DFT results

1. Ta76Mo19Ni5 metallic glass: r2SCAN (remark: a learned potential made the glass; some cells are partly ordered) density 14.9 g/cm³
2. amorphous 91.9HfO2-8.1Al2O3 (mol%): r²SCAN+rVV10 (remark: a learned potential made the glass) density 8.78 g/cm³
3. W74Ni26 metallic glass: r2SCAN (remark: a learned potential made the glass) density 17.0 g/cm³
4. a-Ge47In9S30Te14: r²SCAN+rVV10 (remark: a learned potential made the glass) density 4.682 g/cm³, Young's modulus 38.793 GPa, mean coordination 3.197, mean bond length 2.536 Å, formation energy -0.113 eV/atom
5. amorphous 50SnO2-23.3ZnO-11.1Ga2O3-15.6ZrO2 (mol%): r²SCAN+rVV10 (remark: a learned potential made the glass) density 6.080 g/cm³, Young's modulus 131.341 GPa, mean coordination of the cations 5.467, mean bond length 2.040 Å, formation energy -2.061 eV/atom
6. amorphous AlN: r²SCAN+rVV10 (remark: a learned potential made the glass) density 3.09 g/cm³
7. a-Y0.44Si0.36Al0.14Ti0.06O1.33N0.253: a learned potential density 3.956 g/cm³, number density 76.251 atoms/nm³, mean coordination of the cations 5.239
8. amorphous Sn11Te89: r²SCAN+rVV10 (remark: a learned potential made the glass) density 5.932 g/cm³, Young's modulus 22.384 GPa, mean coordination 2.673, mean bond length 2.934 Å, formation energy 0.056 eV/atom
9. amorphous In74Ga14Zn12 oxide: r²SCAN+rVV10 (remark: a learned potential made the glass) density 6.549 g/cm³, Young's modulus 105.126 GPa, mean coordination of the cations 5.268, mean bond length 2.113 Å, formation energy -1.779 eV/atom
10. amorphous 30.9Al2O3-30.2SiO2-25.9HfO2-12.9Ta2O5 (mol%): r²SCAN+rVV10 (remark: a learned potential made the glass) density 5.227 g/cm³, Young's modulus 112.495 GPa, mean coordination of the cations 4.948, mean bond length 1.878 Å, formation energy -3.200 eV/atom
11. amorphous 62.8SiO2-13.4B2O3-20.9CaO-2.9Al2O3 (mol%): r²SCAN+rVV10 (remark: a learned potential made the glass) density 2.393 g/cm³, Young's modulus 63.972 GPa, mean coordination of the cations 4.212, mean bond length 1.795 Å, formation energy -2.963 eV/atom
12. a-Si0.69Al0.17Ca0.14O1.183N0.394: r²SCAN+rVV10 (remark: a learned potential made the glass) density 2.70 g/cm³